GFN1-xTB (tight binding) run on WTiMoS6, freestanding sheet, uniaxially strained in-plane by +1%, normal to a shortest lattice vector, remaining dimensions unchanged finished: energy relative to the unstrained structure = 0.875 meV atom⁻¹, uniaxial stress (tension positive) = 0.696 N/m
PET-MAD-S 1.6 (machine-learned potential) run on Na2PtO3 (Fddd), -2% equibiaxial strain in (001) finished: energy relative to the unstrained structure = 5.946 meV atom⁻¹, direction-averaged in-plane stress σip (positive for tension) = -4.427 GPa
DFT-PBEsol run on Zn5S2Se2Te (R3m), +1.6% equibiaxial strain in (0001) finished: energy relative to the unstrained structure = 4.098 meV atom⁻¹, direction-averaged in-plane stress σip (positive for tension) = 1.986 GPa
SevenNet-0 (machine-learned potential) run on NiBi2 (C2/m), -1.6% equibiaxial strain in (001) finished: energy relative to the unstrained structure = 2.101 meV atom⁻¹, direction-averaged in-plane stress σip (positive for tension) = -0.900 GPa
PET-OMat-S (machine-learned potential) run on ScVC2 (R-3m), +2.4% biaxial strain in the (10-10) plane, other dimensions held finished: energy relative to the unstrained structure = 18.92 meV atom⁻¹, direction-averaged in-plane stress σip (positive for tension) = 11.34 GPa
DFT-PBE run on Pb2ZrTiO6 (Pmm2), applied [100]–[001] shear of +3.38% finished: energy relative to the unstrained structure = 0.521 meV atom⁻¹, stress in shear = 0.678 GPa
Stillinger-Weber (force field) run on zincblende HgTe, uniaxial [110] strain of +0.8% finished: energy relative to the unstrained structure = 0.272 meV atom⁻¹, uniaxial stress (+ tensile, − compressive) = 0.322 GPa
MACE-MPA-0 (machine-learned potential) run on corundum-type Mg4Ta2O9 (P-3c1), -2.4% biaxial strain in the (11-20) plane finished: energy relative to the unstrained structure = 12.00 meV atom⁻¹, direction-averaged in-plane stress σip (positive for tension) = -7.388 GPa
DFT-PBEsol run on BaAlSiH (P3m1), -2.4% equibiaxial strain in (0001) finished: energy relative to the unstrained structure = 11.34 meV atom⁻¹, direction-averaged in-plane stress σip (positive for tension) = -3.854 GPa
EAM (force field) run on TaAg3 (Pm-3m), uniaxial [111] strain of -3% finished: energy relative to the unstrained structure = 8.570 meV atom⁻¹, uniaxial stress (+ tensile, − compressive) = -5.463 GPa
PET-OMat-S (machine-learned potential) run on Li6Hf2O7 (C2/c), +3% equibiaxial strain in (001) finished: energy relative to the unstrained structure = 14.60 meV atom⁻¹, direction-averaged in-plane stress σip (positive for tension) = 7.123 GPa
DFT-r2SCAN run on ordered Sn0.25Si0.75 (P-4m2), uniaxial [110] strain of +2.25% finished: energy relative to the unstrained structure = 3.787 meV atom⁻¹, uniaxial stress (+ tensile, − compressive) = 2.337 GPa
rigid-ion Morse (force field) run on ordered Zr0.5Ti0.5O2 (I-4m2), ε = +2.4% along [110], all other strain components zero finished: energy relative to the unstrained structure = 7.253 meV atom⁻¹, uniaxial stress (+ tensile, − compressive) = 7.328 GPa
PBE+D3(BJ) run on ScHS2 (Cmc21), +1% equibiaxial strain in (010) finished: energy relative to the unstrained structure = 1.277 meV atom⁻¹, direction-averaged in-plane stress σip (positive for tension) = 1.121 GPa
GFN1-xTB (tight binding) run on Al6P3As2Sb (C2), applied [010]–[001] shear of +1.2% finished: energy relative to the unstrained structure = 0.414 meV atom⁻¹, stress in shear = 0.504 GPa
GFN1-xTB (tight binding) run on ZrTi2VC4 (Pmmm), -3.6% equibiaxial strain in (001) finished: energy relative to the unstrained structure = 40.96 meV atom⁻¹, direction-averaged in-plane stress σip (positive for tension) = -19.51 GPa
EAM (force field) run on CoNiCuAl3 (Amm2), applied [100]–[001] shear of +1.5% finished: energy relative to the unstrained structure = 0.592 meV atom⁻¹, stress in shear = 0.948 GPa
PBE+D3(BJ) run on RbNaHI (P4mm), uniaxial [001] strain of +2% finished: energy relative to the unstrained structure = 0.868 meV atom⁻¹, uniaxial stress (+ tensile, − compressive) = 0.523 GPa
PET-OMAD-S (machine-learned potential) run on GaAlAsSb (P3m1), +1.8% shear strain between [1-100] and [0001] finished: energy relative to the unstrained structure = 0.689 meV atom⁻¹, stress in shear = 0.469 GPa
GFN1-xTB (tight binding) run on ordered Ga0.5Al0.5P (P3m1), uniaxial [0001] strain of -1.5% finished: energy relative to the unstrained structure = 2.073 meV atom⁻¹, uniaxial stress (+ tensile, − compressive) = -2.005 GPa
MEAM (force field) run on gamma-Ni, -0.75% equibiaxial strain in (111) finished: energy relative to the unstrained structure = 1.630 meV atom⁻¹, direction-averaged in-plane stress σip (positive for tension) = -3.250 GPa
DFT-r2SCAN run on BaSrHf2O6 (P4/mmm), uniaxial [010] strain of -1% finished: energy relative to the unstrained structure = 1.149 meV atom⁻¹, uniaxial stress (+ tensile, − compressive) = -2.576 GPa
MEAM (force field) run on PtNi5 (Pmmm), uniaxial [001] strain of -3% finished: energy relative to the unstrained structure = 8.108 meV atom⁻¹, uniaxial stress (+ tensile, − compressive) = -7.839 GPa
PET-OMAD-S (machine-learned potential) run on Mg2GeSiN4 (Pc), uniaxial [100] strain of +3.6% finished: energy relative to the unstrained structure = 11.22 meV atom⁻¹, uniaxial stress (+ tensile, − compressive) = 9.088 GPa